Calculated properties

According to transition-state theory on r²SCAN on r²SCAN+rVV10 geometries, one H2O molecule in amorphous SiO2 of ordinary density, built by bond switching (remark: not checked against measurements; the glass is a bond-switching model; may hold only below about 10^4 Pa; uncertain by an order of magnitude or more; a real film may be far more permeable; in some cells a lower path may be missing) has a 5-cell median of log₁₀ permeability at 25 °C in the dilute limit, with permeability in mol·m/(m²·s·Pa) of -21.4.